Simulation summary

Calculations on ordered InTe0.5Se0.5 in P4/mmm, tetragonal with SevenNet-0 (machine-learned potential) yield a volume of 28.8 Å³ per atom.